First-principles data

| crystal | case | functional | remark | adsorption energy before reaction (negative if bound) [eV] | reaction energy (from the separated reactants to the separated products) [eV] | reaction energy (from the separated reactants to the adsorbed products, before desorption) [eV] | desorption energy of the gaseous product [eV] |
|---|---|---|---|---|---|---|---|
| hydroxylated α-cristobalite SiO2(101) (single silanols, 4.9 OH/nm²) | reaction O-SnCl3* + H2O → O-SnCl2(OH)* + HCl (co-reactant's ligand exchange; following O-H* + SnCl4 → O-SnCl3* + HCl; the grafted Sn is bonded to one O of the surface), computational cell spanning 1.63 nm^2 | r2SCAN+rVV10 | not checked against measurements | -1.09 | 0.38 | -0.12 | 0.50 |